According to LAK on r²SCAN geometries, a Zn atom (bonded to 4 O; 3.15 Å from the defect) at interstitial H (charge +1; as a hydroxyl; nearest metals Ga at 2.3 Å, Zn at 2.6 Å, In at 2.6 Å, Zn at 3.1 Å and Zn at 3.4 Å) in a-InGaZnO4 at a low density of 5.24 g/cm³ (remark: such values missed their lab check; a learned potential made the glass) has an electric quadrupole interaction constant C_Q(⁶⁷Zn) of -20.5 MHz.